Computed values

alpha-Al2O3 [R-3c], defect pair of substitutional yttrium on the aluminum site and substitutional calcium on the aluminum site, charge -1, atom: Y with 9 O at 2.04 to 3.07 Å, part of the defect; r2SCAN ΔSCF (remark: such values missed their lab check, which had only other elements); Y 3d core-level binding energy shift relative to substitutional Y on the Al site in charge state 0 -0.46 eV; initial-state contribution to the Y 3d core-level shift relative to substitutional Y on the Al site in charge state 0 -0.43 eV; final-state relaxation contribution to the Y 3d BE shift (reference: Y on the Al sublattice at charge 0) -0.03 eV
zircon (ZrSiO4), defect pair of substitutional yttrium on the zirconium site and substitutional fluorine on the oxygen site, charge 0, atom: Y with 7 O at 2.16 to 2.40 Å and 1 F at 2.33 Å, part of the defect; PBEsol ΔSCF on r2SCAN geometries (remark: such values missed their lab check, which had only other elements); Y 3d core-level binding energy shift relative to substitutional Y on the Zr site in charge state -1 0.56 eV